HSE06@PBE run on ordered Cd0.25Zn0.75Se0.75Te0.25 (#8), uniaxial [010] strain of -3.6% finished: calculated band gap = 1.0 eV
GGA-PBE run on BaCd2P2 (P-3m1), -2.4% biaxial strain in the (0001) plane, other dimensions held (remark: doubtful) finished: static dielectric constant = 22
GGA-PBE run on CuAlO2 (R3m), on the lattice of CuGaO2 finished: density of states within about 0.2 eV of the Fermi level = 0.296 states/eV per atom, mean Fermi velocity = 1.671 10⁵ m/s
GGA-PBEsol run on ordered Rb0.5Li0.5S (#156) (remark: doubtful) finished: hole mass (harmonic mean over directions) = 1.410 m_e
SCAN run on ordered SnZr0.5Ti0.5O3 (#99) finished: volume = 14 Å³/atom
GGA-PBEsol run on TiNbC2 (#123), +4.5% (001) biaxial strain, out-of-plane dimension fixed finished: mean distance to the nearest neighbour = 2.187 Å, shortest distance from C to its first shell of neighbours = 2.187 Å, longest distance from C to its first shell of neighbours = 2.290 Å
GLLB-SC run on PbO, 2D sheet, cell parameters taken from SnO finished: mean electron effective mass = 0.44 m_e
HSE run on Ta3VO10 (Amm2) finished: calculated smallest direct gap = 3.400 eV
PET-OMat-S (machine-learned potential) run on IrTe2 (#58) finished: formation energy = -0.2 eV/atom
LDA run on ZnSc2S2Se2 (#35) finished: volume = 24 Å³/atom
SevenNet-l3i5 (machine-learned potential) run on Ag6GaSb (#25) (remark: without LO-TO splitting) finished: highest zone-center phonon frequency = 135 cm-1
BLYP run on Al3B5N8 (#5) (remark: doubtful) finished: hole mass (harmonic mean over directions) = 1.458 m_e